Calculated properties

Compound & Space group & System & Theory & Remark & Result & experiment \\
\hline
Li$_4$Cu$_3$FeF$_{12}$ & P$\bar{1}$ & - & PBE+U & - & magnetic moment 0.3 μB/atom & - \\
ordered Ta$_{0.5}$Nb$_{0.5}$P & Imm2 & - & r2SCAN & - & lowest ω$_{opt}$(Γ) (< 0 if imaginary) 158.6 cm^-1 & - \\
B2 RuAl & Pm-3m & - & PBEsol & - & electronic density of states near the Fermi level (within about 0.2 eV) 0.809 states/eV per atom; mean carrier speed at the Fermi energy 5.494 10⁵ m/s; orientationally averaged unscreened plasma frequency 7.691 eV; bulk resistivity × MFP, directional mean 5.629 10⁻¹⁶ Ω m² & - \\
PbSi$_4$C$_5$ & R3m & - & PBE & - & lowest ω$_{opt}$(Γ) (< 0 if imaginary) 79.65 cm^-1 & - \\
SiGeP$_2$O & P2$_1$ & +1% biaxial strain in the (010) plane & r2SCAN & - & volume per atom 20 Å3/atom & - \\
Al$_2$Se$_3$ & P6$_1$ & at 2 GPa & PBEsol & - & computed smallest direct gap 2.460 eV & Al2Se3 (wurtzite, P63mc) at ambient pressure: band gap = 3.1 eV (298 K) \\
InGaPAs & R3m & +1% biaxial strain in the (0001) plane, other dimensions held & PBEsol & doubtful: the gap is so narrow that the bands may be crossed or inverted & computed electronic band gap 0.1 eV & - \\
LiCuInS$_3$ & Imm2 & - & PET-MAD-S 1.6 (machine-learned potential) & - & volume per atom 19 Å3/atom & - \\
Tl$_6$SeO$_6$ & R$\bar{3}$ & - & HSE06@PBE & - & computed electronic band gap 2.3 eV & - \\
Ti$_6$GaBSb & P$\bar{6}$ & - & SevenNet-0 (machine-learned potential) & - & lowest ω$_{opt}$(Γ) (< 0 if imaginary) 102.6 cm^-1 & - \\
HgBe$_2$S$_3$ & P6$_3$mc & - & MACE-MPA-0 (machine-learned potential) & - & G$_{VRH}$ 33.55 GPa; Hill-averaged Young's modulus 86.46 GPa; elastic modulus C$_{11}$ 102.8 GPa; elastic modulus C$_{12}$ 42.57 GPa; elastic modulus C$_{13}$ 41.84 GPa; elastic modulus C$_{33}$ 167.8 GPa & - \\
LuGa$_2$AlO$_6$ & R3 & - & r2SCAN+rVV10 & doubtful: it includes the strain energy of another functional's geometry & E$_f$ -2.9 eV/atom & - \\
CaHgBi & P-62m & - & MACE-MPA-0 (machine-learned potential) & - & volume per atom 31 Å3/atom & - \\
MoNbSe$_4$ & Cmmm & on the lattice of MoVSe4 & vdW-DF & - & computed electronic band gap 0.0 eV & - \\
Sc$_4$Ir$_7$Co & C2/m & - & MACE-MPA-0 (machine-learned potential) & without LO-TO splitting & highest optical phonon frequency at Γ 254 cm^-1 & - \\
fluorite-type CoSi$_2$ & Fm$\bar{3}$m & - & PBEsol & - & lattice parameter a 5.326 Å; mass density 5.060 g/cc; average nearest-neighbor distance 2.306 Å & a = 5.37 Å (CaF2 type), density = 4.95 g/cm³ (cubic) \\